DFT results

Within DFT (LDA), Ni₄PdPt₃ (I4/mmm) (remark: doubtful: it includes the strain energy of another functional's geometry) is found to have a heat of formation of -0.03 eV/atom.

Within PET-OMat-S (machine-learned potential), Ti₃Ru₂PtFe₃Al₃ (Imm2) is found to have a heat of formation of -0.68 eV/atom.

Within rVV10, ordered SrGa₀.₅Al₀.₅ (R3m) (remark: doubtful: differences from other cells or methods may come from unequal k-meshes, smearings or other settings) is found to have a lowest optical phonon frequency at Γ (imaginary shown as negative) of 57.98 1/cm.

ordered Sr₀.₂₅Ba₀.₇₅S (P4/mmm) was studied in PET-OMAD-S (machine-learned potential), where its compression modulus equals 44 GPa.

CaZrSn2O7 (C2) was studied in DFT-r2SCAN, where its calculated density equals 4.743 g/cm3, its average nearest-neighbour interatomic distance equals 1.992 angstrom, its lattice constant a equals 6.783 angstrom, its cell length b equals 9.363 angstrom, its c equals 5.380 angstrom and its conventional-cell β equals 99.90 °.

Hf₃ZrV₂N₆ (P6̄m2) (cell parameters taken from Hf₃ZrNb₂N₆) was studied in DFT-PBEsol, where its ab-plane electron-phonon resistivity at 300 K equals 121.0 micro-ohm cm, its c-axis resistivity due to electron-phonon scattering at 300 K equals 102.8 micro-ohm cm, its electron-phonon coupling parameter equals 0.872 and its electronic mean free path at T = 300 K equals 1.552 nm.

CoPt₇Ge₂ (Cm) was studied in DFT-r2SCAN, where its V/N equals 15.9 Å³/atom.

Within MS0, Pb₃Sn₂S₃Se₂ (R3m) (at p = 1 GPa) is found to have a calculated minimum direct band gap of 0.198 eV.

LiSnNO (R3m) was studied in DFT-PBEsol, where its lowest optical phonon frequency at Γ (imaginary shown as negative) equals 120.9 1/cm.

Within DFT-r2SCAN, In4GaAsBi4 (R3m) is found to have a V/N of 35.2 Å³/atom.

Within DFT-PBEsol, Ti₂NbSi₂ (P4/mbm) (under uniaxial strain of -3% in the [110] direction) is found to have a near-Fermi-level density of states (DOS, window half-width ≈ 0.2 eV) of 0.470 states/eV per atom, a strain energy of 12.80 meV atom⁻¹ and a stress along the uniaxial loading direction (positive for tension) of -9.025 GPa.

Within SevenNet-l3i5 (machine-learned potential), BaAg₂F₈ (I422) is found to have a V/N of 19.0 Å³/atom.

Within vdW-DF3-opt2, delafossite PtCoO₂ is found to have a V/N of 10.3 Å³/atom.

Within DD-RSH-CAM, CdSe (R3m) (on the lattice of CdS) is found to have a calculated minimum direct band gap of 2.267 eV. When unstrained CdSe (wurtzite, P63mc) is measured, the band gap is 1.73 eV (at Γ).

Ba₂CuZn (R3m) was studied in HSE06+D3(BJ), where its heat of formation equals -0.04 eV/atom.

Y2AgSi (Amm2) was studied in DFT-r2SCAN, where its calculated VBM–CBM gap equals 0.00 eV.

Within optB86b-vdW, BaSr₂AlO (P4/mmm) is found to have a heat of formation of -1.25 eV/atom.

Mg₃Cu₃S₄Te₂ (P3m1) (at p = 4 GPa) was studied in MS-PBEl, where its V/N equals 21.4 Å³/atom.

Within DFT-PBEsol, HfZrTa₂Ge₂ (I4mm) (under uniaxial strain of -1% in the [110] direction) is found to have a V/N of 17.9 Å³/atom.

Within DFT-HSE06, Lu2FeZnO6 (R-3) (remark: without LO-TO splitting) is found to have a highest-frequency Γ mode without LO–TO splitting of 709 1/cm.

Within GLLB-SC, ordered Sr₀.₅Ca₀.₅S (R3̄m) is found to have a hole effective mass m_h* harmonically averaged over directions of 0.642 m_0.

theta-Al₂Cu was studied in DFT-HSE06, where its near-Fermi-level density of states (DOS, window half-width ≈ 0.2 eV) equals 0.280 states/eV per atom.

Within WC, B3 beryllium monosulfide (under uniaxial strain of -2% in the [110] direction) is found to have a calculated minimum direct band gap of 5.354 eV.

CaBi₂O₆ (P3̄1m) ((0001)-plane biaxial strain: +1%) was studied in DFT-HSE06, where its V/N equals 14.8 Å³/atom.

Within r2SCAN+rVV10, Ag₃TiF₇ (Cm) is found to have a V/N of 13.1 Å³/atom.

Within DFT-HSE06, ordered Si₀.₅Ge₀.₂₅Sn₀.₂₅ (Cm) is found to have a V/N of 25.0 Å³/atom.

SnGeSi4 (Imm2) was studied in PET-OMAD-S (machine-learned potential), where its V/N equals 22.5 Å³/atom.

Within DFT-PBEsol, La₆P₂Se₃S (C2) is found to have a near-Fermi-level density of states (DOS, window half-width ≈ 0.4 eV) of 0.465 states/eV per atom.

Within DFT-r2SCAN, ScIn₂GaN₄ (P3m1) is found to have a lattice constant a of 3.445 angstrom, a c of 11.09 angstrom, a calculated density of 5.834 g/cm3 and an average nearest-neighbour interatomic distance of 2.057 angstrom.

Within DFT-r2SCAN, In₂Al₂AsBi₃ (P3m1) is found to have a calculated density of 6.249 g/cm3, an average nearest-neighbour interatomic distance of 2.695 angstrom, a lattice constant a of 4.510 angstrom, a c of 14.86 angstrom and an average Bi-site bond length (4 nearest neighbors) of 2.809 angstrom.

CsKBrI (R3m) was studied in PET-OMat-S (machine-learned potential), where its compression modulus equals 10 GPa.

Within PET-OMAD-S (machine-learned potential), MgO2 (Pa-3) (remark: without LO-TO splitting) is found to have a highest-frequency Γ mode without LO–TO splitting of 901 1/cm.